First-principles data

Formula; Space group; System; Functional; Cell volume per atom [A^3/atom]
rhombohedral GaInCd3O6; R3m; -; DFT (PBEsol); 14.4
NiAu7; Fm-3m; -; DFT (PBE); 17.1
orthorhombic MoCr2O9; Cmmm; -; SevenNet-0 (machine-learned potential); 13.9
monoclinic Hf2S3O; P21; -; DFT (PBE); 19.1
orthorhombic ZnNiSc; Cmcm; -; PET-OMat-S (machine-learned potential); 15.6
tetragonal TaZrB2; P4/mmm; -; DFT (PBEsol); 12.9
orthorhombic ZrSi2O6; C222; -; DFT (PBEsol); 17.1
tetragonal Al2Ir; P4/mmm; +3% biaxial strain in the (001) plane; DFT (PBE); 18.1
In2CuSn; Pm; -; DFT (PBEsol); 21.6
tetragonal Ni3Fe2Mn; P4/mmm; -1% biaxial strain in the (001) plane; DFT-LDA; 10.1
rhombohedral Nb2TaC3; R32; +1.5% uniaxial strain along [0001]; DFT (PBEsol); 11.4
triclinic Sr5Sb3O12; P-1; -0.8% uniaxial strain along [010]; DFT (PBE); 14.8
rhombohedral ZrHfO4; R-3m; at 4 GPa; PET-OMat-S (machine-learned potential); 10.8
V2TaNbO8; Imm2; -1.6% uniaxial strain along [010]; DFT (PBE); 11.1
InGa2PBi2; I-4m2; +3% biaxial strain in the (001) plane; DFT (PBEsol); 30.0
orthorhombic Pt2SiGe; Pmc21; +1.5% uniaxial strain along [100]; DFT (PBEsol); 15.6